Q: What does r²SCAN give for monoclinic Tm$_2$OS$_2$(100) (No. 14) (S-terminated, with Tm beneath) (remark: 4f levels left out)?
A: The filled surface states above valence top is 0.56 eV and the tensile surface stress averaged over directions is 0.5 N/m.

Q: What does r2SCAN+U give for orthorhombic Na$_2$TiCl$_4$(110) (No. 55) (Na-terminated, with Cl beneath)?
A: The filled surface states above valence top is 0.34 eV and the tensile surface stress averaged over directions is -0.3 N/m.

Task: estimate the r²SCAN result for orthorhombic CsBeAsO$_4$(100) (No. 33) (terminated by half a layer of Cs$_2$O$_2$, with BeAs, 2 O, O, O, 2 O, BeAs and Cs$_2$O$_2$ beneath).
Answer: filled surface states above valence top 0.13 eV and tensile surface stress averaged over directions 0.4 N/m

Q: What does r²SCAN give for high-temperature monoclinic bismuth(III) phosphate(010) (O-terminated, with BiPO$_2$ beneath)?
A: The filled surface states above valence top is 0.28 eV and the tensile surface stress averaged over directions is 1.1 N/m.

Task: estimate the r²SCAN result for orthorhombic CaMgSnO$_4$(110) (No. 74) (terminated by half a layer of Ca, with 2 O beneath).
Answer: filled surface states above valence top 0.31 eV and tensile surface stress averaged over directions 0.9 N/m

Q: What does r2SCAN+U give for the (11-20) facet of hexagonal rubidium nickel chloride (RbNiCl$_3$) (No. 194) (Cl-terminated, with RbNiCl beneath)?
A: The filled surface states above valence top is 0.48 eV and the tensile surface stress averaged over directions is -0.1 N/m.

Task: estimate the r²SCAN result for the (10-1) facet of wollastonite (calcium metasilicate) (No. 2) (terminated by O (out of Ca$_2$O), with 2 Ca (out of Ca$_2$O) and O beneath).
Answer: filled surface states above valence top 0.25 eV, empty surface states below conduction bottom 0.88 eV and tensile surface stress averaged over directions -1.0 N/m

Q: What does r²SCAN give for the (011) surface of Hf(SeO3)2 (P21/c) (ending in O over Se and O)?
A: The filled surface states above valence top is 1.26 eV, the empty surface states below conduction bottom is 0.12 eV and the tensile surface stress averaged over directions is 0.5 N/m.

Q: What does r2SCAN+U give for the (10-11) surface of MnSb2O6 (P-31m) (ending in O over O and Sb)?
A: The filled surface states above valence top is 0.32 eV and the tensile surface stress averaged over directions is 1.3 N/m.

Q: What does r²SCAN give for monoclinic Zn$_3$Ta$_2$O$_8$(11-1) (No. 15) (terminated by 2 O, with Zn and ZnTaO beneath)?
A: The filled surface states above valence top is 0.18 eV, the empty surface states below conduction bottom is 0.12 eV and the tensile surface stress averaged over directions is 0.0 N/m.

Q: What does r2SCAN+U give for mullite-type Bi$_2$Fe$_4$O$_9$(100) (Bi-terminated, with FeO beneath)?
A: The filled surface states above valence top is 0.39 eV and the tensile surface stress averaged over directions is 0.0 N/m.

Task: estimate the r2SCAN+rVV10 result for monoclinic BaSeF(111) (No. 12) (Se-terminated, with F beneath).
Answer: filled surface states above valence top 0.20 eV and tensile surface stress averaged over directions 1.0 N/m

Q: What does r²SCAN give for tetragonal La$_2$Mn$_2$O$_3$Se$_2$(103) (No. 139) (terminated by half a layer of MnO, with Se beneath)?
A: The filled surface states above valence top is 0.11 eV and the tensile surface stress averaged over directions is 2.0 N/m.

Task: estimate the r²SCAN result for the (010) surface of CaBiO(PO4) (P-1) (ending in O over P).
Answer: filled surface states above valence top 0.23 eV, empty surface states below conduction bottom 0.51 eV and tensile surface stress averaged over directions 1.6 N/m

Task: estimate the r2SCAN+U result for orthorhombic SrCaCrF$_7$(001) (No. 62) (Ca-terminated, with 2 F beneath).
Answer: filled surface states above valence top 0.17 eV, empty surface states below conduction bottom 0.16 eV and tensile surface stress averaged over directions 0.4 N/m

Task: estimate the r2SCAN+U result for trigonal Sr$_3$Cr$_2$MoO$_9$(10-10) (No. 164) (terminated by half a layer of O, with SrCrO, 2 O and SrMoO beneath).
Answer: filled surface states above valence top 0.49 eV and tensile surface stress averaged over directions 0.4 N/m

Task: estimate the r²SCAN result for orthorhombic K$_2$Nd(NO$_3$)$_5$·2H$_2$O(110) (No. 43) (terminated by O (out of O$_3$H), with O, NO (out of NO$_2$), half a layer of N, O (out of NO$_2$), OH, O$_2$H, K, NO$_2$, O$_2$H (out of O$_3$H) and O$_2$H beneath) (remark: 4f levels left out).
Answer: filled surface states above valence top 0.41 eV and tensile surface stress averaged over directions 0.3 N/m

Q: What does r2SCAN+U give for rhombohedral CrWF$_6$(01-12) (No. 148) (F-terminated, with 2 F beneath)?
A: The filled surface states above valence top is 0.52 eV, the empty surface states below conduction bottom is 0.45 eV and the tensile surface stress averaged over directions is -0.4 N/m.

Task: estimate the r2SCAN+U result for monoclinic ZrVO$_4$(001) (No. 12) (O-terminated, with O and ZrV beneath).
Answer: filled surface states above valence top 0.38 eV and tensile surface stress averaged over directions 0.8 N/m

Task: estimate the r2SCAN+rVV10 result for orthorhombic Al$_2$Te$_2$Se(130) (No. 44) (Al-terminated, with Te beneath).
Answer: filled surface states above valence top 0.52 eV and tensile surface stress averaged over directions -0.4 N/m

Q: What does r²SCAN give for hexagonal Zn$_2$InGaO$_5$(10-10) (No. 194) (Zn$_2$O$_3$-terminated, with In$_2$Ga$_2$O$_4$ beneath)?
A: The filled surface states above valence top is 0.14 eV and the tensile surface stress averaged over directions is 0.9 N/m.

Task: estimate the r²SCAN result for the (001) surface of La2Mo3O12 (P-421m) (ending in O over Mo).
Answer: filled surface states above valence top 0.38 eV and tensile surface stress averaged over directions 1.3 N/m

Task: estimate the r²SCAN result for Li$_4$Ga$_3$Si$_3$O$_{12}$Br sodalite(110) (terminated by half a layer of Li$_2$Br, with O beneath).
Answer: filled surface states above valence top 1.30 eV, empty surface states below conduction bottom 0.25 eV and tensile surface stress averaged over directions -0.5 N/m

Task: estimate the r²SCAN result for the (011) surface of Ba3Ge2B6O16 (P-1) (ending in half a plane of Ba over B).
Answer: filled surface states above valence top 0.51 eV, empty surface states below conduction bottom 0.55 eV and tensile surface stress averaged over directions -0.1 N/m

Q: What does r2SCAN+U give for inverse spinel nickel aluminum oxide(001) (No. 91) (terminated by half a layer of Al, with NiAlO$_4$ beneath)?
A: The filled surface states above valence top is 0.79 eV, the empty surface states below conduction bottom is 0.63 eV and the tensile surface stress averaged over directions is 0.4 N/m.

Task: estimate the r²SCAN result for alpha-BaCu$_2$S$_2$(100) (Ba-terminated, with S beneath).
Answer: filled surface states above valence top 0.16 eV and tensile surface stress averaged over directions -0.9 N/m

Q: What does r²SCAN give for the (010) surface of SrTa2O6 (C2/m) (ending in SrTa2O6 over SrTa2O6)?
A: The filled surface states above valence top is 0.48 eV and the tensile surface stress averaged over directions is 1.3 N/m.

Task: estimate the r²SCAN result for the (001) facet of orthorhombic tellurium trioxide (TeO$_3$) (No. 52) (terminated by half a layer of O, with Te beneath).
Answer: filled surface states above valence top 0.60 eV and tensile surface stress averaged over directions -0.5 N/m

Task: estimate the r²SCAN result for monoclinic LiYSiO$_4$(12-1) (No. 14) (Li-terminated, with O, O, 2 O, 2 O, O, O and LiY$_2$Si$_2$ beneath).
Answer: filled surface states above valence top 0.49 eV, empty surface states below conduction bottom 0.40 eV and tensile surface stress averaged over directions 0.9 N/m

Task: estimate the r²SCAN result for apatite-type Ba$_5$V$_3$O$_{12}$F(10-11) (terminated by half a layer of O, with Ba, half a layer of O and O beneath).
Answer: filled surface states above valence top 0.28 eV and tensile surface stress averaged over directions 0.2 N/m

Task: estimate the r2SCAN+U result for columbite-type nickel metavanadate(110) (O-terminated, with O and NiV beneath).
Answer: filled surface states above valence top 0.43 eV and tensile surface stress averaged over directions 0.1 N/m

Q: What does r²SCAN give for trigonal Sr$_5$Ta$_4$O$_{15}$(10-10) (No. 165) (O-terminated, with Sr$_2$TaO$_2$ beneath)?
A: The filled surface states above valence top is 0.25 eV and the tensile surface stress averaged over directions is -0.2 N/m.